Simulation summary

Compound, System, Method, Remark, Activation barrier from the separately adsorbed reactants [eV]
reaction Ru(EtCp)(dmpd)* + O* → Ru(CH3C(CH2)CHC(CH2)CH2)(EtCp)* + OH* on Ru(10-15), "dmpd: 2,4-dimethylpentadienyl", rev-vdW-DF2, "this method missed its lab check; the barrier may be too low, as DFT didn't follow the whole path; the barrier may be far too high, as the path may not begin at the reactant's lowest pose", 2.05